Mo–NO bond cleavage in adsorbed Mo(NO), giving Mo* + NO*, on Mo(111) by r2SCAN+rVV10//rev-vdW-DF2 (remark: the same calculation in rev-vdW-DF2 missed its lab check; only an estimate, as no saddle converged) => energy barrier for the surface reaction from the adsorbed initial state 0.38 eV
the reaction (Cp)* → CHCHCHCHCH* on Ru(10-11) by rev-vdW-DF2 (remark: this method missed its lab check) => energy barrier for the surface reaction from the adsorbed initial state 0.56 eV
the reaction CH2C(C)O* → CHC(C)O* + H* on Rh(211) by rev-vdW-DF2 (remark: this method missed its lab check) => energy barrier for the surface reaction from the adsorbed initial state 0.78 eV